Computed values

| formula | case | method | remark | result |
|---|---|---|---|---|
| acid dissociation [Cu(OH)(H2O)] ⇌ [Cu(OH)2]⁻ + H⁺ in water | - | ωB97M-V/SMD//B3LYP-D4 with no outer waters and a literature proton hydration energy | this method missed its lab check; the method's mean absolute error on like measurements is 4.1 log units | pKa at 25 °C 8.7; standard Gibbs energy of reaction at 25 °C 49.7 kJ/mol |
| the aqueous equilibrium [Zn(NH2OH)(H2O)5]²⁺ ⇌ [Zn(NH2OH)(OH)(H2O)4]⁺ + H⁺ | ligand, in any protonation state: hydroxylamine | ωB97M-V/SMD//B3LYP-D4 with 12 explicit outer waters | this method missed its lab check; the method's mean absolute error on like measurements is 1.6 log units | pKa at 25 °C 6.2; standard Gibbs energy of reaction at 25 °C 35.6 kJ/mol |
| H⁺ release by C5H12NO2S⁺ in water to form its conjugate base C5H11NO2S | ligand, in any protonation state: L-methioninate | PBE0-D3(BJ)/SMD//B3LYP-D4 with 12 explicit outer waters | the method's mean absolute error on like measurements is 1.6 log units | pKa at 25 °C -0.2 |
| [Ru(OH)(H2O)5]⁺(aq) = [Ru(OH)2(H2O)4](aq) + H⁺(aq) | - | LC-ωPBE-D3(BJ)/SMD//B3LYP-D4 with no outer waters and a literature proton hydration energy | the same calculation in ωB97M-V/SMD missed its lab check; the method's mean absolute error on like measurements is 4.1 log units | pKa at 25 °C 16.0 |
| the aqueous equilibrium C5H8NO4⁻ ⇌ C5H7NO4²⁻ + H⁺ | ligand, in any protonation state: L-glutamate | DLPNO-CCSD(T)/CBS//B3LYP-D4 plus ωB97M-V/SMD solvation with no outer waters and a literature proton hydration energy | the same calculation in ωB97M-V/SMD missed its lab check; the method's mean absolute error on like measurements is 3.2 log units | pKa at 25 °C 14.8 |
| the aqueous equilibrium [Ni(OH)(H2O)5]²⁺ ⇌ [Ni(OH)2(H2O)4]⁺ + H⁺ | - | LC-ωPBE-D3(BJ)/SMD//B3LYP-D4 with no outer waters and a literature proton hydration energy | the same calculation in ωB97M-V/SMD missed its lab check; the method's mean absolute error on like measurements is 4.1 log units; a ligand is largely a radical, so the oxidation state is only formal | pKa at 25 °C 2.9 |
| solution-phase equilibrium [YCl2(H2O)6]⁺ ⇄ [YCl2(OH)(H2O)4] + H⁺ + H2O (solvent: water) | - | LC-ωPBE-D3(BJ)/SMD//B3LYP-D4 with no outer waters and a literature proton hydration energy | the same calculation in ωB97M-V/SMD missed its lab check; the method's mean absolute error on like measurements is 4.1 log units | pKa at 25 °C 10.0 |
| dissociation of [Cu(NH2OH)(H2O)3]⁺ into [Cu(NH2OH)(OH)], 2 H2O and H⁺ in aqueous solution | ligand, in any protonation state: hydroxylamine | ωB97M-V/SMD//B3LYP-D4 with 12 explicit outer waters plus a DLPNO-CCSD(T) correction found without them | the same calculation in ωB97M-V/SMD missed its lab check; the method's mean absolute error on like measurements is 1.9 log units | pKa at 25 °C 5.7 |
| [SrF(H2O)7]⁺(aq) = [SrF(OH)(H2O)6](aq) + H⁺(aq) | - | r2SCAN-D4/SMD//B3LYP-D4 with 12 explicit outer waters | the same calculation in ωB97M-V/SMD missed its lab check; the method's mean absolute error on like measurements is 2.6 log units | pKa at 25 °C 10.6 |
| acid dissociation [CrF(H2O)5]²⁺ ⇌ [CrF(OH)(H2O)4]⁺ + H⁺ in water | - | LC-ωPBE-D3(BJ)/SMD//B3LYP-D4 with no outer waters and a literature proton hydration energy | the same calculation in ωB97M-V/SMD missed its lab check; the method's mean absolute error on like measurements is 4.1 log units | pKa at 25 °C 2.1 |
| solution-phase equilibrium [CuF(H2O)5]⁺ ⇄ [CuF(OH)(H2O)3] + H⁺ + H2O (solvent: water) | - | r2SCAN-D4/SMD//B3LYP-D4 with 12 explicit outer waters | the same calculation in ωB97M-V/SMD missed its lab check; the method's mean absolute error on like measurements is 2.6 log units | pKa at 25 °C 3.9 |
| aqueous-phase H⁺ dissociation step from HS2O3⁻ to S2O3²⁻ | ligand, in any protonation state: thiosulfate | ωB97M-V/SMD//B3LYP-D4 with no outer waters and a literature proton hydration energy | this method missed its lab check; the method's mean absolute error on like measurements is 3.0 log units | pKa at 25 °C 7.2; standard Gibbs energy of reaction at 25 °C 41.0 kJ/mol |
| acid dissociation [CoF3(H2O)3]⁻ ⇌ [CoF3(OH)(H2O)2]²⁻ + H⁺ in aqueous solution | - | ωB97M-V/SMD//B3LYP-D4 with 12 explicit outer waters | this method missed its lab check; the method's mean absolute error on like measurements is 1.6 log units | pKa at 25 °C 16.2; standard Gibbs energy of reaction at 25 °C 92.7 kJ/mol |
| acid dissociation [NbOCl(OH)2(H2O)2] ⇌ [NbOCl(OH)3(H2O)]⁻ + H⁺ in water | - | ωB97M-V/SMD//B3LYP-D4 with no outer waters and a literature proton hydration energy | this method missed its lab check; the method's mean absolute error on like measurements is 4.1 log units | pKa at 25 °C 2.8; standard Gibbs energy of reaction at 25 °C 15.8 kJ/mol |
| the aqueous equilibrium [Au(OH)(H2O)3]²⁺ ⇌ [Au(OH)2(H2O)2]⁺ + H⁺ | - | ωB97M-V/SMD//B3LYP-D4 with 12 explicit outer waters | this method missed its lab check; the method's mean absolute error on like measurements is 1.6 log units | pKa at 25 °C -2.1; standard Gibbs energy of reaction at 25 °C -12.2 kJ/mol |
| acid dissociation [Cr(OH)3(H2O)3] ⇌ [Cr(OH)4(H2O)2]⁻ + H⁺ in water | - | ωB97M-V/SMD//B3LYP-D4 with 12 explicit outer waters | this method missed its lab check; the method's mean absolute error on like measurements is 1.6 log units | pKa at 25 °C 8.7; standard Gibbs energy of reaction at 25 °C 49.4 kJ/mol |
| acid dissociation [CrCl3(H2O)3] ⇌ [CrCl3(OH)(H2O)2]⁻ + H⁺ in water | - | PBE0-D3(BJ)/SMD//B3LYP-D4 with no outer waters and a literature proton hydration energy | the same calculation in ωB97M-V/SMD missed its lab check; the method's mean absolute error on like measurements is 4.1 log units | pKa at 25 °C 7.9 |
| aqueous-phase deprotonation [Cr(NH3)2(H2O)4]³⁺ → [Cr(NH3)2(OH)(H2O)3]²⁺ + H⁺ | - | ωB97M-V/SMD//B3LYP-D4 with no outer waters and a literature proton hydration energy | this method missed its lab check; the method's mean absolute error on like measurements is 4.1 log units | pKa at 25 °C -4.0; standard Gibbs energy of reaction at 25 °C -23.0 kJ/mol |
| [Mn(OH)2(H2O)4]⁺(aq) = [Mn(OH)3(H2O)3](aq) + H⁺(aq) | - | ωB97M-V/SMD//B3LYP-D4 with no outer waters and a literature proton hydration energy | this method missed its lab check; the method's mean absolute error on like measurements is 4.1 log units | pKa at 25 °C 2.8; standard Gibbs energy of reaction at 25 °C 16.1 kJ/mol |
| the aqueous equilibrium [Cu(NO3)(H2O)3] ⇌ [Cu(NO3)(OH)]⁻ + 2 H2O + H⁺ | ligand, in any protonation state: nitrate | DLPNO-CCSD(T)/CBS//B3LYP-D4 plus ωB97M-V/SMD solvation with no outer waters and a literature proton hydration energy | the same calculation in ωB97M-V/SMD missed its lab check; the method's mean absolute error on like measurements is 4.4 log units | pKa at 25 °C 3.0 |
| the aqueous equilibrium [TaO(C2H4NO2)(OH)2(H2O)] ⇌ [TaO(C2H4NO2)(OH)3]⁻ + H⁺ | ligand, in any protonation state: glycinate | r2SCAN-D4/SMD//B3LYP-D4 with no outer waters and a literature proton hydration energy | the same calculation in ωB97M-V/SMD missed its lab check; the method's mean absolute error on like measurements is 4.0 log units | pKa at 25 °C 6.0 |
| acid dissociation [Zr(H3SiO4)(OH)3(H2O)2] ⇌ [Zr(H3SiO4)(OH)4(H2O)]⁻ + H⁺ in water | ligand, in any protonation state: silicate | r2SCAN-D4/SMD//B3LYP-D4 with 12 explicit outer waters | the same calculation in ωB97M-V/SMD missed its lab check; the method's mean absolute error on like measurements is 2.6 log units | pKa at 25 °C 9.2 |
| dissociation C10H16N2O8 ⇌ C10H15N2O8⁻ + H⁺ in water | ligand, in any protonation state: ethylenediaminetetraacetate | r2SCAN-D4/SMD//B3LYP-D4 with 12 explicit outer waters | the method's mean absolute error on like measurements is 2.0 log units | pKa at 25 °C -0.4 |
| [Ca(H2PO4)(H2O)7]⁺(aq) = [Ca(HPO4)(H2O)7](aq) + H⁺(aq) | ligand, in any protonation state: phosphate | ωB97M-V/SMD//B3LYP-D4 with no outer waters and a literature proton hydration energy | this method missed its lab check; the method's mean absolute error on like measurements is 4.1 log units | pKa at 25 °C 5.2; standard Gibbs energy of reaction at 25 °C 29.6 kJ/mol |
| reaction [TiO(C2H2O4)(H2O)4]²⁺ ⇌ [Ti(C2O4)(OH)(H2O)3]⁺ + H2O + H⁺ in aqueous solution | ligand, in any protonation state: oxalate | ωB97M-V/SMD//B3LYP-D4 with 12 explicit outer waters | this method missed its lab check; the method's mean absolute error on like measurements is 1.6 log units; a structure keeps a stray imaginary mode | pKa at 25 °C -3.6; standard Gibbs energy of reaction at 25 °C -20.5 kJ/mol |
| addition of H2O to [SbF3(OH)]⁻ with loss of H⁺ to form [SbF3(OH)2]²⁻ in aqueous media | - | ωB97M-V/SMD//B3LYP-D4 with no outer waters and a literature proton hydration energy | this method missed its lab check; the method's mean absolute error on like measurements is 4.1 log units | pKa at 25 °C 18.5; standard Gibbs energy of reaction at 25 °C 105.7 kJ/mol |
| acid dissociation [AlF(H2O)5]²⁺ ⇌ [AlF(OH)(H2O)4]⁺ + H⁺ in water | - | DLPNO-CCSD(T)/CBS//B3LYP-D4 plus ωB97M-V/SMD solvation with no outer waters and a literature proton hydration energy | the same calculation in ωB97M-V/SMD missed its lab check; the method's mean absolute error on like measurements is 4.4 log units | pKa at 25 °C 0.8 |
| acid dissociation [Si(H3SiO4)(OH)3] ⇌ [Si(H2SiO4)(OH)3]⁻ + H⁺ in water | ligand, in any protonation state: silicate | ωB97M-V/SMD//B3LYP-D4 with no outer waters and a literature proton hydration energy | this method missed its lab check; the method's mean absolute error on like measurements is 4.1 log units | pKa at 25 °C 9.6; standard Gibbs energy of reaction at 25 °C 54.7 kJ/mol |
| the aqueous equilibrium C6H21N4³⁺ ⇌ C6H20N4²⁺ + H⁺ | ligand, in any protonation state: triethylenetetramine | PBE0-D3(BJ)/SMD//B3LYP-D4 with 12 explicit outer waters | the method's mean absolute error on like measurements is 1.6 log units | pKa at 25 °C 7.9 |
| acid dissociation [Ru(C3H4N2)(H2O)5]²⁺ ⇌ [Ru(C3H4N2)(OH)(H2O)4]⁺ + H⁺ in water | ligand, in any protonation state: imidazole | r2SCAN-D4/SMD//B3LYP-D4 with no outer waters and a literature proton hydration energy | the same calculation in ωB97M-V/SMD missed its lab check; the method's mean absolute error on like measurements is 4.0 log units | pKa at 25 °C 8.8 |
| aqueous-phase deprotonation [Co(H2O)6]³⁺ → [Co(OH)(H2O)5]²⁺ + H⁺ | - | r2SCAN-D4/SMD//B3LYP-D4 with no outer waters and a literature proton hydration energy | the same calculation in ωB97M-V/SMD missed its lab check; the method's mean absolute error on like measurements is 4.0 log units | pKa at 25 °C -6.7 |
| aqueous-phase deprotonation [Cr(C6H5N3)(H2O)5]³⁺ → [Cr(C6H5N3)(OH)(H2O)4]²⁺ + H⁺ | ligand, in any protonation state: benzotriazole | r2SCAN-D4/SMD//B3LYP-D4 with 12 explicit outer waters | the same calculation in ωB97M-V/SMD missed its lab check; the method's mean absolute error on like measurements is 2.6 log units | pKa at 25 °C 1.2 |